| formula | case | functional | remark | result |
|---|---|---|---|---|
| F as an interstitial at the interface of GaP on Si(001) | 1.69×10¹⁴ per cm² | HSE06 | - | energy relative to the main interface site (as an interstitial, in the interior of Si) 0.35 eV; energy relative to the main interface site (as an interstitial, in the interface) 0.00 eV; energy relative to the main interface site (as an interstitial, in the interior of GaP) 0.66 eV |
| R3m InGaZnO4(11-20) on Fm-3m PbS(111) | - | r²SCAN+rVV10 with HSE06 band edges | - | valence offset (film less substrate) -2.40 eV |
| a-Si0.6Zr0.4O1.22N0.52/4H-SiC gate stack | - | r2SCAN | a learned potential made the glass | insulator density 3.607 g/cm³; insulator's optical permittivity 3.615 |
| VSb2/SiGe (001) metal-semiconductor junction | - | r2SCAN | - | interface energy 0.75 J/m² |
| tetragonal ZrSiS (001)/tetragonal TiAlN2 (001) [rock salt (100)] interface | - | r²SCAN+rVV10 | - | work of separation 1.34 J/m²; shortest distance across 2.51 Å; contact potential 3.12 eV |
| orthorhombic GdAlO3 (001) with a monoclinic Ta2O5 (100) overlayer | - | r²SCAN+rVV10 with HSE06 band edges | 4f levels left out | valence offset (film less substrate) -0.31 eV; conduction offset (film less substrate) -2.46 eV |
| HfSi2 on InGaP2(001) | - | r²SCAN with HSE06 band edges | this method failed a lab check: a barrier's change between two contacts on one III–V crystal; this method failed a lab check: a barrier's change between two nitrides or other such compounds on Si or Ge | electron barrier 0.88 eV; hole barrier 0.86 eV |
| HfSe3 on PtSe2 | - | r²SCAN+rVV10 with HSE06 band edges | this method failed a lab check: barrier for holes | hole barrier from the lower sheet into the upper -0.119 eV |
| C54-TiSi2(010)/Si(001) interface with interstitial F | at a coverage of 0.67 × 10¹⁴ atoms cm⁻² | r2SCAN | another sort of site lies lower; an idealized interface; this method failed its lab check | shift of the electron barrier (doped less clean) -0.03 eV |
| IrSn on amorphous HfO2 | - | r²SCAN with HSE06 band edges | a learned potential made the glass; doubtful | hole barrier 3.472 eV |
| cubic ZnS (100) with a cubic AlP (100) overlayer, fit 2 | - | r²SCAN+rVV10 | this method missed its lab check | conduction offset (film less substrate) -0.70 eV |
| cubic SrTe (100) with a cubic MgSe (100) overlayer | - | r²SCAN+rVV10 with HSE06 band edges | - | valence offset (film less substrate) -0.63 eV; conduction offset (film less substrate) -0.29 eV |
| interface between Au (111) and rock salt-type KCl (110) | - | r²SCAN+rVV10 | this method failed a lab check: a work of adhesion's change between two substrates | work of separation 0.41 J/m²; work of adhesion (at most twice the metal's surface energy) 0.41 J/m²; contact angle 132 degrees |
| ZrRu/Si (001) metal-semiconductor junction | - | r2SCAN | - | interface energy 0.36 J/m² |
| 2D heterostructure PdSe2/WSSe | - | r²SCAN+rVV10 with HSE06 band edges | - | electron barrier from the lower sheet into the upper -0.357 eV |
| P6/mmm BaAg5(0001) on Fm-3m HoTe(100) | - | r²SCAN+rVV10 | - | work of separation 1.03 J/m²; shortest distance across 2.86 Å; contact potential 0.75 eV |
| interface of AlGaN (Al content 25%) with AlGaN (Al content 56.25%) on GaN(0001) | - | HSE06+SOC | - | electron barrier from the first layer into the second 0.387 eV; calculated first layer's gap 3.683 eV; calculated second layer's gap 4.217 eV |
| rhombohedral Pt2Te3 (0001)/SiC (110) [F-43m] interface | - | r²SCAN+rVV10 | - | shortest distance across 2.28 Å; interface dipole -0.33 eV |
| interstitial F at the Er3Si5(0001)/Si(111) interface | at a coverage of 1.3 × 10¹⁴ atoms cm⁻² | HSE06 | an idealized interface; the same calculation in r2SCAN failed its lab check | energy relative to the main interface site (as an interstitial, in the interior of Si) 3.49 eV; energy relative to the main interface site (as an interstitial, in the interface) 0.00 eV; energy relative to the main interface site (as an interstitial, in the interior of Er3Si5) 1.12 eV |
| amorphous Sn0.7Hf0.3O2 on GaN | - | dielectric-dependent PBE0 | a learned potential made the glass | calculated insulator gap 3.921 eV |
| cubic BP (111)A/SiC (111)B [F-43m] interface, fit 3 | - | r²SCAN+rVV10 | - | work of separation 5.73 J/m²; shortest distance across 1.69 Å; interface dipole -0.06 eV |
| P6/mmm TiB2(10-12) on C2/m Lu2Si2O7(110) | - | r²SCAN+rVV10 with HSE06 band edges | this method failed a lab check: a barrier's change between two metals on one substrate | electron barrier 1.98 eV; hole barrier 4.75 eV |
| interface between W (110) and thortveitite-type Sc2Si2O7 (110) | - | r²SCAN+rVV10 | - | spacing 2.07 Å |
| interface of CdMgS (Cd content 31.25%) with ZnSSe (Se content 87.5%) on Zn0.25Mg0.75S(001) | - | HSE06+SOC | - | electron barrier from the first layer into the second 0.023 eV; hole barrier from the first layer into the second -1.127 eV; calculated first layer's gap 3.509 eV; calculated second layer's gap 2.406 eV |